compound & system & theory & remark & intrinsic activation energy of the surface step, from the adsorbed reactant [eV] \\
\hline
the reaction CH3CH2I* → CH2CH2I* + H* on Ru(0001) precovered with 1.3 dmbd per nm² & 1.59 nm² cell, dmbd: 2,3-dimethylbutadiene & rev-vdW-DF2 & this method missed its lab check on clean surfaces' barriers; a reactant or product has no intact minimum; further bonds break past the saddle & 0.14 \\
transfer of one hydrogen atom from CH3CH(CH3)OH* to the surface, leaving CH3C(CH3)OH*, on Ir(111) initially covered with 1.9 Cp rings/nm² & slab area 1.61 × 10⁻¹⁴ cm² per cell & rev-vdW-DF2 & this method missed its lab check on clean surfaces' barriers; the layer has a lower arrangement that the search missed & 0.79 \\
ligand dissociation Rh(CF3C(O)CC(CF3)O)(CO)2* → Rh(CO)2* + CF3C(O)CC(CF3)O* on the (100) facet of Rh & - & RPBE//rev-vdW-DF2 & only an estimate, as no saddle converged & 0.62 \\